First-principles data

CoNiGeSi in P2_1/m | PET-OMat-S (machine-learned potential) | bulk modulus B0 155 GPa
CoAl in P213, neutral Al-on-Co antisite, 32-atom cell | DFT-PBE | mean outward displacement of first-shell atoms from the defect site 0.038 Å | maximum atomic displacement in the host lattice 0.148 Å
HfSn3O8 in Pmmm, Fe substituting for Sn (site 2 of 3), 1 in 6 | DFT (r2SCAN) | cell parameter a 3.167 Å | cell parameter along the b axis 6.695 Å | unit-cell edge length c 6.730 Å | average of the 6 shortest interatomic distances from the doping site 1.947 Å | volume change per atom -2.734 %
Ni2MnGa in I4/mmm, (100)-oriented surface, 7.5 Å slab | DFT-PBE | work function φ 4.45 eV